When a surface Ta atom (bonded to 5 N, and to C of the adsorbate; 0.3 Å below the adsorbate-free surface's top heavy atom; one of 2 alike) beside intact adsorbed Mo(CO)6 on distorted cubic TaN(100) without adsorbates (coverage 0.65 per nm²) is calculated with r2SCAN ΔSCF on r2SCAN+rVV10 geometries (remark: its lab check passed, but had no case like this; the thin slab distorts; the surface is metastable, as it has a lower form; the slab is probably too thin, so it may be 0.4 eV off), the XPS chemical shift of Ta 4f7/2 from the substrate component is -0.54 eV, the initial-state Ta 4f7/2 chemical shift referenced to the substrate signal is -0.64 eV and the relaxation contribution to the Ta 4f7/2 chemical shift with respect to the substrate peak is 0.10 eV. When a single substitutional S impurity in the surface plane of W(100) (S relaxes off the site) is calculated with rev-vdW-DF2 (remark: this method missed its lab check on pure metals; metastable, as the impurity lies over 1 eV lower away from the site), the substitution energy ΔE$_{sub}$ (S reservoir: H$_2$S gas minus H$_2$, W reservoir: solid W) is -2.05 eV and the energy of the impurity at this site relative to the same kind of site 4.6 Å deep (negative means more stable here) is -4.67 eV. We ran r2SCAN+rVV10//rev-vdW-DF2 on Si(CH3)3(OC(CH3)(CHC(CH3)(O))) adsorbed on Ru(0001) (remark: the same calculation in rev-vdW-DF2 missed its lab check on binding energies) and found that its adsorption free energy in the harmonic approximation at 200 °C and 10 Pa is -1.45 eV, its adsorption free energy in the harmonic approximation at 300 °C and 10 Pa is -1.10 eV and its adsorption free energy in the harmonic approximation at 400 °C and 10 Pa is -0.76 eV. When WCl5 adsorbed on a full inhibitor layer of acetic acid (bound by AcOH + NH2* → C2H3O2* + NH3; 4.3 per nm²), less one molecule per cell, on a-Si$_3$N$_4$ slab terminated by NH$_2$ (4.3 nm⁻²) and NH (4.3 nm⁻²) (1.16 nm² cell) is calculated with transition-state theory on HSE06-D3(BJ)//r2SCAN+rVV10 (remark: not checked against measurements; one patch of a glass that a learned potential made; the slab has a lower form; with estimated vibrations), the k$_B$ T² d ln k$_{des}$/dT for molecular desorption at 400 °C is 1.30 eV, the log10 of the first-order rate constant for molecular desorption in s⁻¹ at 250 °C is 5.6, the log10 of the first-order rate constant for molecular desorption in s⁻¹ at 400 °C is 8.4 and the log10 of the first-order rate constant for molecular desorption in s⁻¹ at 550 °C is 10.1.